Computed values

- wurtzite AlN [P63mc], Ge on Al's site next to Si on Al's site, charge -2: DFT (r2SCAN) (remark: such values missed their lab check) initial-state N 1s binding-energy shift from the perfect crystal (one atom 1.5 Å from the defect's centre) -1.84 eV, initial-state N 1s binding-energy shift from the perfect crystal (one atom 2.1 Å from the defect's centre) -0.01 eV, initial-state N 1s binding-energy shift from the perfect crystal (one atom 2.4 Å from the defect's centre) -1.36 eV, initial-state N 1s binding-energy shift from the perfect crystal (one atom 2.5 Å from the defect's centre) -1.42 eV, initial-state N 1s binding-energy shift from the perfect crystal (mean over 2 atoms 3.2 Å from the defect's centre) -0.12 eV, initial-state N 1s binding-energy shift from the perfect crystal (one atom 4.0 Å from the defect's centre) -2.14 eV
- hexagonal BN, N_B-Be_B associate, at the measured lattice, charge -1: DFT (r2SCAN) (remark: such values missed their lab check) initial-state N 1s binding-energy shift from the perfect crystal (one atom 3.1 Å from the defect's centre) -0.94 eV